DFT-PBEsol gives Mg₆S₄TeSe [P3] (under biaxial strain of -3.6% in the (0001) plane) a volume of 23.7 Å³ per atom.
DFT (r2SCAN) gives Sc3GaN4 [P21/m] an effective mass of electrons of 0.36 m0.